- ordered CdSe₀.₇₅Te₀.₂₅ (space group Amm2), neutral selenium vacancy defect (Vac(Se)) (site 2 of 2), 32-atom cell, from the pure elements: PBEsol+D3 (remark: doubtful: it includes the strain energy of another functional's geometry) ΔE_f 2.99 eV
- Ti-Ta-Al compound TiTaAl (space group P6₃/mmc), (101̄0) slab, 3.9 Å film: PBEsol electronic density of states near the Fermi level (within about 0.2 eV) 1.291 states/eV per atom
- Ca5Ag (space group P4/mmm), (110) surface, 5.3 Å film: r2SCAN+SOC work function 2.66 eV
- MgZn₆O₇ (magnesium zinc oxide) (space group R3m), neutral oxygen vacancy defect (Vac(O)) (site 5 of 7), 42-atom cell: r2SCAN+D3(BJ) calculated widest band gap in the vicinity of the Fermi level 1.475 eV, calculated HOMO-LUMO energy gap ΔE_HL 1.475 eV